When triclinic Sr₃Ca₃Ru₄O₁₄ [P1] is calculated with r²SCAN, the Drude plasma frequency is 1.70 eV, the RMS Fermi velocity is 2.93 ×10⁵ m/s, the electrical resistivity times electron MFP is 55.6 ×10⁻¹⁶ Ω m², the lowest Drude plasma frequency is 0.19 eV, the highest plasma frequency ω_p in any direction is 2.09 eV and the product of resistivity and electron mean free path along the most favourable axis is 36.5 ×10⁻¹⁶ Ω m².